Calculated properties

formula; space group; system; functional; result; experiment
CaMnAl; Imma; -; r²SCAN; "ρ_calc 3.19 g/cm³; cohesive energy per atom 3.16 eV/atom; Fermi-level density of states 0.486 per eV per atom"; -
LiBa₂TiN₃; P4/nmm, #129; -; r²SCAN; "ρ_calc 5.34 g/cm³; cohesive energy per atom 4.56 eV/atom; Fermi-level density of states 0.03 per eV per atom"; -
YMn₂B₂; I4/mmm, #139; treated as non-magnetic; r²SCAN; "ρ_calc 6.14 g/cm³; cohesive energy per atom 4.78 eV/atom; Fermi-level density of states 1.068 per eV per atom"; -
Na₄SnSe₄; P4̄3m, #215; -; r2SCAN+rVV10; "ρ_calc 3.40 g/cm³; E_hull (compound itself excluded from the hull) 219 meV/atom; cohesive energy per atom 2.96 eV/atom"; Na4SnSe4 (tetragonal): density = 3.61 g/cm³ (single crystal, calculated from X-ray cell)